DFT results

Cs2Li4Mo3O12 (P1) | r²SCAN | V/N: 18.9 Å³/atom
tetragonal lithium manganese telluride (LiMnTe₂) (I-42d) | GGA-PBE | V/N: 30.4 Å³/atom
tetragonal calcium copper nitride (CaCuN) (P4₂/mmc) | r2SCANh | V/N: 15.1 Å³/atom
monoclinic potassium hexafluorocobaltate(III) (K₃CoF₆) (P2₁/c) | r2SCAN+U | V/N: 16.2 Å³/atom
hexagonal Tm-Rh-Bi compound TmRhBi (P-62m) | r²SCAN | V/N: 21.6 Å³/atom
triclinic lithium copper chromium selenide (Li₄Cu₃Cr₆Se₁₂) (P1) | r2SCAN+rVV10 | V/N: 18.2 Å³/atom
tetragonal tin antimonide (SnSb₃) (P-4m2) | r²SCAN | V/N: 28.9 Å³/atom
PdCuSn (Pnma) | r²SCAN | V/N: 16.1 Å³/atom